Computed values

r2SCAN predicts that an O atom (bonded to 4 Zn; 3.19 Å from the defect) at interstitial H (charge -1; as a hydroxyl; nearest metals Zn at 2.4 Å, Zn at 2.6 Å, Zn at 2.7 Å, Zn at 2.9 Å and Zn at 3.0 Å) in amorphous In-Zn oxide (In:Zn = 1:5) (remark: not checked against measurements; a learned potential made the glass; it may ionize in a larger cell; metals trap two of the electrons, and in HSE06 such forms are almost never as stable as charge +1; without the cell's charged background, about 0.2 eV higher per unit of positive charge; with the core hole its sign may differ) has an initial-state oxygen 1s core-electron binding energy minus its mean value in the film without defects of 0.16 eV and an initial-state contribution to the O 1s binding energy shift, referenced to the same atom with no defect present of -0.03 eV. r2SCAN gives an O atom (bonded to 3 In; to 4 In without the defect; 2.52 Å from the defect) at an O vacancy (charge 0; the missing O was bonded to 2 In, 1 Ga and 1 Zn; nearest metals Zn at 1.5 Å, Ga at 1.7 Å, In at 2.2 Å, In at 2.7 Å and In at 3.2 Å) in amorphous In-Ga-Zn oxide (In:Ga:Zn = 3:2:1) (remark: not checked against measurements; a learned potential made the glass; with the core hole its sign may differ) an initial-state oxygen 1s core-electron binding energy minus its mean value in the film without defects of -0.07 eV and an initial-state contribution to the O 1s binding energy shift, referenced to the same atom with no defect present of 0.17 eV. r2SCAN gives the Ga_Ti-v_O complex in rutile titanium dioxide [P42/mnm] (charge state +1) (remark: such values missed their lab check, which had only other elements) an initial-state Ti 2p core-level shift ΔEB with respect to the perfect crystal for the atom at 2.6 Å from the defect centre of -0.36 eV, an initial-state Ti 2p core-level shift ΔEB with respect to the perfect crystal for the atom at 3.1 Å from the defect centre of -0.47 eV, an initial-state Ti 2p core-level shift ΔEB with respect to the perfect crystal for the atom at 3.7 Å from the defect centre of -0.07 eV and an initial-state Ti 2p core-level shift ΔEB with respect to the perfect crystal for the atom at 4.6 Å from the defect centre of 0.11 eV. harmonic transition-state theory on RPBE//rev-vdW-DF2 gives the elementary step SiF2I2* → SiFI2* + F* at the Co/Si-terminated (110) surface of CoSi2 (remark: the path may rise further; only an estimate, as no saddle converged) a log10 of the backward rate constant in site⁻¹ s⁻¹ at 300 °C and unit coverages of 5.9 and a log10 of the reactive sticking probability at 300 °C of -7.4. PBEsol on HSE06 geometries predicts that the N_O-v_Y complex in C-type yttrium oxide (charge -1, spin 1/2, on the Y site with 6 O at a mean 2.28 Å, about C1 symmetry, nucleus: Y with 5 O at 2.21 to 2.34 Å and 1 N at 2.55 Å, 2.55 Å from the atom with the most spin) (remark: this charge is never the stable one; the isotropic part lacks core polarization) has an A_iso(⁸⁹Y) of 5.55 MHz and an Y-89 axial HFCC b (A∥ = a_iso + 2b) of -0.41 MHz. r2SCAN gives interstitial H near the HfO2/In-terminated InAs(001) interface (1.3 Å into the InAs from interface 1, the upper cation-terminated (001) face of InAs against HfO2, bonded to 1 O at charge +1, bonded to 1 O at charge -1) (remark: one site in one model; shallow levels aren't counted; its depth differs with its charge) a charge state stable throughout the band gap of InAs of 1 e. optB88-vdW//rev-vdW-DF2 predicts that the reaction (CH3)2NNH2* → N(CH3)2* + NH2* on Rh(111) precovered with 1.9 (Cp) per nm² (1.57 nm² cell) (remark: the same calculation in rev-vdW-DF2 missed its lab check on clean surfaces' barriers) has an intrinsic activation energy of the surface step, from the adsorbed reactant of 0.30 eV. r²SCAN+rVV10 gives the band of the rock of CH3 bonded to N (mixed with the antisymmetric N-C stretch of CH3 bonded to N; the 3rd highest in wavenumber of 3 such; 5 modes per cell) at the reacting site after the step SiMe2(NMe2)2 → SiMe2(NMe2)* + NMe2* on adsorbate-free monoclinic HfO2(-111) (simulation cell of 1.3 nm²) (remark: not checked against measurements; the product may have lower forms) an IR intensity per cell with the field normal to the surface of 2.1 km/mol. vdW-DF2 predicts that WF6 adsorbed on bare TiC(100) (coverage 0.82 per nm², intact) (remark: the same calculation in r2SCAN+rVV10 missed its lab check; at best metastable, as a reacted form is lower in r2SCAN+rVV10) has a binding energy to the surface (negative if bound) of -1.81 eV. RPBE//rev-vdW-DF2 gives the elementary step SiH3Cl* → SiH2Cl* + H* on NiSi(111) (Ni/Si termination, CH2CHCH2 precoverage 1.7 nm⁻²) (A = 1.16 nm²) (remark: the barrier may be too low, as DFT didn't follow the whole path; the reactant is unbound in this method, so this means little) an intrinsic activation energy of the surface step, from the adsorbed reactant of 0.03 eV. r²SCAN ΔSCF on r²SCAN+rVV10 geometries predicts that a surface Mo atom (bonded to 10 Mo, and to F of the adsorbate; 0.1 Å above the adsorbate-free surface's top heavy atom; one of 4 alike) beside intact adsorbed TaF5 on bare (110)-oriented molybdenum surface (adsorbed at an areal density of 0.89/nm²) (remark: its lab check passed, but had no case like this; partly dissociated, with a bond stretched by over 18%) has a Mo 3d5/2 BE (vs. EF, one-point calibration to experiment) of 227.84 eV, a molybdenum 3d5/2 core-electron binding energy shift (ΔCEBE) from the same level in the substrate of -0.06 eV, an initial-state component of the Mo 3d5/2 binding energy shift with respect to the substrate line of 0.09 eV and a relaxation contribution to the Mo 3d5/2 chemical shift with respect to the substrate peak of -0.15 eV. HSE06 ΔSCF on r²SCAN+rVV10 geometries gives an N atom (in C6H19N3OTa; bonded to 2 C and Ta) of the adsorbed product of the step O-Ta(NMe2)4* + H2O → O-Ta(NMe2)3(OH)* + HNMe2 (earlier: Ta(NMe2)5 binds at O-H and loses NMe2 as HNMe2) on La2O3(0001) (hexagonal, hydroxylated, 10.0 OH/nm²) (adsorbed at an areal density of 0.83/nm²) (remark: its lab check passed, but had no case like this; one of several forms of this termination; the surface is metastable, as it has a lower form; the product may have lower forms; a little less sure, as it converged slowly) a N 1s binding energy (referenced to the vacuum level of the adsorbate-free surface, calibrated to one measured line) of 400.91 eV. PBEsol at r²SCAN's lattice predicts that the v_N-H_i complex in AlN (aluminum nitride) (q = -1, point group C1, approximately Cs) has a mean separation of the defect's hydrogen atom from 2 neighbouring aluminum atoms of 1.650 angstrom. r²SCAN+rVV10 gives silver cluster (n = 2) on a monolayer MoSe2 support (most stable isomer lying flat on the surface) a d_min(Ag-Ag) in the cluster of 2.59 angstrom, a minimum distance to surface Se atoms of 2.78 angstrom, a qB(cluster) of 0.20 e, a net spin magnetization of the cluster by Hirshfeld partitioning of 0.0 μ_B and an E_adh, frozen free-cluster reference (positive = bound) of 0.97 eV. PBEsol ΔSCF on r²SCAN+rVV10 geometries predicts that a C atom (in C12H35HfN4; bonded to 3 H and C; one of 4 alike) of reacted Hf(NEtMe)4 (turned into C12H35HfN4 (with H3 from the slab, on O)) on (111)-oriented TiN with O on every N site of the next growth layer and H attached to one of every three such O atoms (adsorbed at an areal density of 0.62/nm²) (remark: not checked against measurements; an idealized termination; other products may be lower; the hole is probably overscreened in this small cell) has a core-level C 1s binding-energy shift (relative to C bonded to 3 H and C in gaseous Hf(NEtMe)4, after adding the adsorbate-free surface's work function) of -0.27 eV. HSE06 on r²SCAN geometries predicts that an In atom (bonded to 6 O; to 5 O without the defect; 3.20 Å from the defect) at an O vacancy (charge +2; the missing O was bonded to 2 In and 1 Ga; nearest metals Ga at 2.0 Å, In at 2.1 Å, In at 2.5 Å, In at 3.0 Å and In at 3.2 Å) in a-InGaO (In:Ga = 1:2) (remark: such values missed their lab check, which had only other elements; a learned potential made the glass) has a ¹¹⁵In quadrupole coupling C_Q (eQV_zz/h) of 188 MHz.